{"compound": "Al3Fe3O8", "space_group": "R-3m, rhombohedral", "method": "PBE", "average volume per atom [Å³ per atom]": 10.1}